Computed values

Task: estimate the LDA result for Hf0.5Zr0.5O2 (polar orthorhombic Pca2₁) doped with Gd on 6.25% of the cation sublattice and charge-balanced by vacancies on 1.56% of O sites ((001) film at +2% biaxial strain, one quasi-random Hf15Zr15Gd2O63 cell, uniform polarization reversal with the polar and spacer layers swapping roles) (remark: not checked against measurements).
Answer: relative energy of the reversed state (initial state = 0, dopants not redistributed) 13.0 meV per formula unit and Ps = ΔP/2 along the c axis 45.2 μC/cm²

Q: What does r²SCAN give for Zn/Mo co-substituted wurtzite GaN with cation-site fractions of 37.5% Zn and 12.5% Mo (stress-free, one quasi-random Ga24Zn18Mo6N48 cell, uniform polarization reversal through the layered hexagonal structure) (remark: not checked against measurements; a structure wasn't relaxed in its final electronic state; a structure has almost no gap, so the k-mesh may be too coarse; an electronic state is unsure)?
A: The relative energy of the reversed state (initial state = 0, dopants not redistributed) is 12.6 meV per formula unit.

Task: estimate the r2SCAN+rVV10 result for Hf0.5Zr0.5O2 (polar orthorhombic Pca2₁) doped with Cr on 18.8% of the cation sublattice and charge-balanced by vacancies on 4.69% of O sites (stress-free, one quasi-random Hf13Zr13Cr6O61 cell, uniform polarization reversal through the tetragonal structure) (remark: not checked against measurements; an electronic state is unsure; the tetragonal structure is no minimum here, so the path may pass by others).
Answer: relative energy of the reversed state (initial state = 0, dopants not redistributed) 66.6 meV per formula unit and Ps = ΔP/2 along the c axis 38.4 μC/cm²

Q: What does LDA give for polar orthorhombic (space group No. 29) HfO2 co-substituted with Al (3.12% of cation sites) and Y (3.12% of cation sites) plus compensating O-site vacancies (1.56% of O sites) (stress-free, one quasi-random Hf30AlYO63 cell, uniform polarization reversal with the polar and spacer layers swapping roles) (remark: not checked against measurements)?
A: The relative energy of the reversed state (initial state = 0, dopants not redistributed) is 22.2 meV per formula unit and the Ps = ΔP/2 along the c axis is 50.8 μC/cm².

Q: What does r2SCAN+rVV10 give for polar orthorhombic (Pca21) HfO2 with Ba on 3.12% of the cation sites and Nb on 6.25% of the cation sites (stress-free, one quasi-random Hf29Nb2BaO64 cell, uniform polarization reversal with the polar and spacer layers swapping roles) (remark: not checked against measurements)?
A: The relative energy of the reversed state (initial state = 0, dopants not redistributed) is -1.1 meV per formula unit and the Ps = ΔP/2 along the c axis is 54.1 μC/cm².

Q: What does r²SCAN give for polar orthorhombic (Pca21) Hf0.5Zr0.5O2 with Sc on 12.5% of the cation sites and W on 6.25% of the cation sites (stress-free, one quasi-random Hf13Zr13Sc4W2O64 cell, uniform polarization reversal with the polar and spacer layers swapping roles) (remark: not checked against measurements)?
A: The relative energy of the reversed state (initial state = 0, dopants not redistributed) is -4.4 meV per formula unit and the Ps = ΔP/2 along the c axis is 46.1 μC/cm².